WC predicts that substitutional nitrogen on the oxygen site (N_O) (site 3 of 3) in InLiMgO3 (Imm2, no. 44) (sublattice concentration 1/15) (remark: doubtful) has a computed largest energy gap near the Fermi level of 1.384 eV.
r2SCAN+D3(BJ)-ATM predicts that C substituting for P in Al6N5P (P31m) (1 in 6) has a computed largest energy gap near the Fermi level of 3.320 eV and a computed ε(lowest unoccupied) − ε(highest occupied) of 0.449 eV.
HSE06 predicts that substitutional indium on the aluminum site (In_Al) in AgAlTe4Zn2 (I-42m, no. 121) (sublattice concentration 1/4) has a computed largest energy gap near the Fermi level of 1.877 eV and a computed ε(lowest unoccupied) − ε(highest occupied) of 1.877 eV.
LDA predicts that substitutional tantalum on the hafnium site (Ta_Hf) in F6HfMn (Fm-3m, no. 225) (sublattice concentration 1/4) (remark: doubtful) has a computed largest energy gap near the Fermi level of 1.502 eV and a computed ε(lowest unoccupied) − ε(highest occupied) of 0.000 eV.
PBEsol+D3(BJ) gives BiC2O3 (C2/m, no. 12) a computed largest energy gap near the Fermi level of 2.121 eV and a computed ε(lowest unoccupied) − ε(highest occupied) of 2.121 eV.
HSE06 gives zinc-blende GaN (F-43m) a computed largest energy gap near the Fermi level of 3.006 eV and a computed ε(lowest unoccupied) − ε(highest occupied) of 3.006 eV. In the lab, it shows a band gap of 3.23 eV (β, 300 K, direct).
DD-r2SCANH gives substitutional zinc on the gallium site (Zn_Ga) (site 2 of 2) in Al3Ga2N8Sc3 (P3m1, no. 156) (sublattice concentration 1/6) (remark: doubtful: the run may have ended in a false, metastable or unconverged electronic or spin state) a computed largest energy gap near the Fermi level of 3.280 eV, a computed ε(lowest unoccupied) − ε(highest occupied) of 0.000 eV and a largest single-site spin moment (m_max) of 0.263 μ_B.
r2SCAN gives substitutional tellurium on the arsenic site (Te_As) (site 5 of 5) in Al3As5In5P3 (Pm, no. 6) (sublattice concentration 1/10) a computed largest energy gap near the Fermi level of 1.130 eV and a computed ε(lowest unoccupied) − ε(highest occupied) of 0.000 eV.
HSE06 gives InGa2AlP4 (I-4) a computed largest energy gap near the Fermi level of 2.351 eV and a computed ε(lowest unoccupied) − ε(highest occupied) of 2.351 eV.
PBE0 predicts that Ga substituting for Pb in Rb4PbBr6 (R-3c) (1 in 4) has a computed largest energy gap near the Fermi level of 2.236 eV, a computed ε(lowest unoccupied) − ε(highest occupied) of 1.749 eV, a cell spin magnetic moment of 1 μ_B and a largest single-site spin moment (m_max) of 0.388 μ_B.
HSE06 predicts that neutral antisite cadmium on the zinc sublattice (Cd_Zn) (site 3 of 3) in CdO6Zn5 (C2/m, no. 12) (periodic cell with 24 atoms) has a computed largest energy gap near the Fermi level of 2.041 eV and a computed ε(lowest unoccupied) − ε(highest occupied) of 2.041 eV.
OFR2 gives a neutral chromium monovacancy (V_Cr) (site 1 of 3) in pseudo-hollandite Cr5S8Tl (periodic cell with 28 atoms) (remark: not the ground state) a computed largest energy gap near the Fermi level of 0.304 eV and a computed ε(lowest unoccupied) − ε(highest occupied) of 0.021 eV.